Computed values

At the ωB97X-D3(BJ) level, gaseous LaCl3(CO)⁻ (doublet, anion of: carbonyltrichlorolanthanum) shows a Hirshfeld charge on the La atom of 0.59 e, a least positive Hirshfeld charge on one Cl atom of -0.42 e, a most positive Hirshfeld charge on one Cl atom of -0.40 e, a Hirshfeld charge on the carbonyl ligand of -0.35 e, a Hirshfeld spin population on the La atom of 0.28 and a lowest Hirshfeld spin population on one Cl atom of 0.01.